Within r²SCAN on HSE06 geometries, a gallium dopant on a silicon site in 3C-silicon carbide (space group F-43m) (3C polytype, charge 0, spin 1/2, about C3v symmetry, nucleus: C with 4 Si at 1.89 to 1.90 Å, 2.97 Å from the atom with the most spin, mean of 3 alike) is found to have a Voronoi atomic spin population ρ of 0.048 electrons. Within HSE06 at r²SCAN's lattice, In on Sn's site next to N on O's site in rutile SnO2 (space group P42/mnm) (charge +3, C1 symmetry) is found to have a ⟨d(N–O)⟩ over 2 O neighbors of the defect N of 1.342 Å. Within HSE06, Ca on Ga's site in wurtzite GaN (space group P63mc) (charge +1, spin 1, about Cs symmetry, nucleus: Ga with 4 N at 1.94 to 1.95 Å, 4.68 Å from the atom with the most spin, mean of 2 alike) is found to have a Voronoi atomic spin population ρ of 0.003 electrons, a site-projected net spin of p character (PAW sphere) of 0.004 electrons and an integrated d spin density inside the atomic PAW sphere of 0.002 electrons. aqueous-phase Si–O bond breaking in the Si(OH)3-OB(OH)2 borosilicate-glass cluster model by HF and HCl (3 more waters included explicitly, 1 mol dm⁻³ etchant with its components already associated, proceeds associatively, not by the lowest path found) was studied in r²SCAN-D4/SMD//B3LYP-D4 (remark: this method missed its lab check), where its largest free energy barrier at 25 °C measured from the reactants or any preceding minimum equals 46.0 kJ/mol. A defect pair of a hydrogen interstitial defect and the aluminum vacancy in θ-alumina (charge 0, spin 1, on the Al site with 4 O at a mean 1.77 Å, about C1 symmetry, nucleus: Al with 6 O at 1.85 to 2.02 Å, 1.9 Å from the atom with the most spin, mean of 2 alike) was studied in HSE06 (remark: the isotropic part lacks core polarization), where its aluminum-27 A-tensor principal value closest to zero equals -10.8 MHz, its ²⁷Al principal hyperfine constant A_ii (middle in magnitude) equals -12.5 MHz and its largest-magnitude principal component of A(²⁷Al) equals -12.7 MHz. The band of the C-C stretch of CH3 bonded to C (mixed with the C-C stretch of CH2 bonded to C and Si; one mode per cell) at the reacting site after the step O-H* + O-Si(nPr)Cl2* → (O)2Si(nPr)Cl* + HCl (earlier: Si(nPr)Cl3 binds at O-H and loses Cl as HCl) on OH-terminated amorphous SiO2 (4.1 OH nm⁻²) (cell area 1.5 nm²) was studied in rev-vdW-DF2 (remark: one small patch, and a learned potential made the glass; the product may have lower forms), where its average bond length for the stretching mode equals 1.529 Å. Within LAK on r²SCAN geometries, a Ga atom (bonded to 4 O; 2.84 Å from the defect) at interstitial H (charge +1; as a hydroxyl; nearest metals Ga at 2.3 Å, Ga at 2.7 Å, In at 2.7 Å, Ga at 2.8 Å and Ga at 2.9 Å) in amorphous In-Ga oxide (In:Ga = 1:2) (remark: such values missed their lab check; a learned potential made the glass; includes a lasting rearrangement of the glass) is found to have a quadrupole interaction constant C_Q of the ⁷¹Ga nucleus of 23.0 MHz. Within one-shot HSE06 on r²SCAN+rVV10 orbitals and geometries, a free-standing (111) film of 6 cation layers cut from polar orthorhombic (Pca21) Hf0.5Zr0.5O2 (polar axis c, Hf and Zr in alternate planes, with 1 × (OH⁻ added on the positive face and H⁺ added on the negative face), doped with 1 Sr for Hf and 1 O vacancy per 45 Å² cell, dopants in the outermost cation layer at the polarization's positive face) (remark: not checked against measurements; includes a lasting rearrangement of the host) is found to have a doping reaction energy (reactant: rock-salt SrO, by-product: monoclinic HfO2) of -1.910 eV per Sr. Within r²SCAN+rVV10, the band of the antisymmetric C-H stretch of CH3 bonded to Ir (2 modes per cell) at the reacting site after the step GaMe3 → GaMe2* + Me* on clean (111) surface of iridium (cell area 1.0 nm²) (remark: the product may have lower forms) is found to have an average bond length for the stretching mode of 1.093 Å and a Cartesian harmonic force constant k coupling the two atoms along their bond of 30.1 eV/Å². Within transition-state theory on PBE0-D3(BJ) on r²SCAN+rVV10 geometries, one Kr atom in HfAl2O5 (amorphous) (remark: not checked against measurements; a learned potential made the glass; uncertain by an order of magnitude or more; a real film may be far more permeable; in some cells one of the path's saddles is unconfirmed, so the barrier may be too low, or a lower path may be missing) is found to have a log10 P (P in mol m⁻¹ s⁻¹ Pa⁻¹, dilute gas, 25 °C, median of 5 cells) of -123.9, a log10 P (P in mol m⁻¹ s⁻¹ Pa⁻¹, dilute gas, 200 °C, median of 5 cells) of -83.5 and a log10 P (P in mol m⁻¹ s⁻¹ Pa⁻¹, dilute gas, 400 °C, median of 5 cells) of -63.0. Within ωB97M-V//r²SCAN+rVV10, the etch step *InBr + Br2(g) → *InBr-Br + Br (on 1 As), where Br is shared with In (Br2 splitting its Br-Br bond; once the site has reacted with 1 Br2) on bare InAs(110) (1.57 nm² cell) (remark: not checked against measurements; other bonds change too; the product isn't quite the equation's) is found to have an E(product) − E(separated reactants) of -2.23 eV. MgZnO2 (Pmc2₁) with 6.25% Si substitution for Mg (1.3×10²¹ cm⁻³) (ordered alloy phase, periodic dopants in the neutral charge state, lattice vectors of the r2SCAN-relaxed undoped host) was studied in r2SCAN (remark: the same calculation in HSE06 missed its lab check), where its optical effective mass change with SOC relative to the value without SOC (undoped host, rigid bands, equal electron count) equals 0.0 %.